Calculated properties

Within DFT-LDA, a neutral Rb interstitial in RbScTe2 (P63/mmc) (32-atom cell, from the pure elements) (remark: doubtful: it includes the strain energy of another functional's geometry) is found to have a defect formation energy of 0.74 eV.

Within HSE06 hybrid DFT, a V_Si⁰ center (next to 3 Ge and 1 Sn) in Ge₉Si₃Sn₄ (#1) (32-atom simulation cell, with respect to the elemental phases) (remark: doubtful: it includes the strain energy of another functional's geometry) is found to have a defect formation energy of 1.90 eV.

A neutral Al vacancy (site 3 of 4) in In4Al4PAs7 (R3m) (48-atom cell, from the pure elements) was studied in r2SCAN+D3(BJ) (remark: doubtful: it includes the strain energy of another functional's geometry), where its defect formation energy equals 3.92 eV.

Within HSE06 hybrid DFT, an Auᵢ⁰ center in AuPd₆Sn₁₂ (#148) (38-atom simulation cell, with respect to the elemental phases) (remark: doubtful: it includes the strain energy of another functional's geometry) is found to have a defect formation energy of -1.54 eV.

Within r2SCAN meta-GGA, a V_As⁰ center in AlAs₂Ga₃Sb₂ (#35) (32-atom simulation cell, with respect to the elemental phases) is found to have a defect formation energy of 3.58 eV.

A V_Ti⁰ center in HfMg₂N₄Ti (#10) (32-atom simulation cell, with respect to the elemental phases) was studied in DFT (PBEsol) (remark: doubtful), where its defect formation energy equals 10.56 eV.

A V_H⁰ center (site 1 of 4) in H₄N₂TeZn (#4) (32-atom simulation cell, with respect to the elemental phases) was studied in HSE06 hybrid DFT, where its defect formation energy equals 1.58 eV.

Within r2SCAN meta-GGA, a neutral Cu interstitial in BaCuAs (P63/mmc) (24-atom cell, from the pure elements) is found to have a defect formation energy of 2.26 eV.